* polar orthorhombic (Pca21) Hf₀.₅Zr₀.₅O₂ with Ti on 6.25% of the cation sites, (111) film, equibiaxial strain -3%, one SQS realization, cell contents Hf₁₅Zr₁₅Ti₂O₆₄: r2SCAN+rVV10 effective coordination number of Ti 6.3, mean bond length of titanium atoms 2.011 angstrom, effective coordination number of Hf 6.8, mean bond length of hafnium atoms 2.108 angstrom, effective coordination number of Zr 6.7, mean bond length of zirconium atoms 2.120 angstrom